When the (001) facet of MoAl₂ (Cmcm, #63) (9.2 Å thick) is calculated with HISS, the calculated band gap is 0.00 eV. In experiments on bulk MoAl2 (phase not stated), the band gap is 0 eV (metallic, no gap). We ran HSE03+SOC on the (010) facet of ordered Cd₀.₈Zn₀.₂S₀.₈Se₀.₂ (Imm2, #44) (8.1 Å thick) and found that its calculated band gap is 2.28 eV. We ran r2SCAN meta-GGA on the (110) facet of Ti₃FeIr₂ (P4/mmm, #123) (6.2 Å thick) and found that its net moment is 0.31 μB/atom. When the (010) surface of KCl2 (C2/m) (10.8 Å film) is calculated with DFT (PBEsol), the surface energy is 0.31 J/m2.